Cl₄IrNbO₂ (space group C2/m, No. 12)
functional: derived from perturbation theory for the dielectric response (r2SCAN)
maximum refractive index n over all polarization directions: 2.61
maximum principal value of the niobium Born effective charge tensor: 9.10 e

BiTeBr (space group Pnma)
functional: derived from perturbation theory for the dielectric response (r2SCAN)
maximum refractive index n over all polarization directions: 3.70
mean Born dynamical charge on Bi: 4.67 e

Ca₂SbTe₄Tl (space group Cmmm, No. 65)
functional: derived from perturbation theory for the dielectric response (r2SCAN)
maximum refractive index n over all polarization directions: 4.29
mean Born dynamical charge on Sb: 7.65 e

BrO₂Ta (space group Cmcm, No. 63)
functional: derived from perturbation theory for the dielectric response (r2SCAN)
maximum refractive index n over all polarization directions: 2.37
maximum principal value of the tantalum Born effective charge tensor: 9.72 e

IIn (space group Cmcm, No. 63)
functional: derived from perturbation theory for the dielectric response (r2SCAN)
maximum refractive index n over all polarization directions: 3.16
mean Born dynamical charge on In: 2.61 e

AgCl₄OTa (space group C2, No. 5)
functional: derived from perturbation theory for the dielectric response (r2SCAN)
maximum refractive index n over all polarization directions: 2.13
maximum principal value of the tantalum Born effective charge tensor: 9.79 e

Mo₂O₆·H₂O (space group P1̄, No. 2)
functional: derived from perturbation theory for the dielectric response (r2SCAN)
maximum refractive index n over all polarization directions: 2.41
maximum principal value of the molybdenum Born effective charge tensor: 8.97 e

GeSb2Se4 (space group R-3m)
functional: derived from perturbation theory for the dielectric response (r2SCAN)
maximum refractive index n over all polarization directions: 5.23
mean Born dynamical charge on Ge: 5.15 e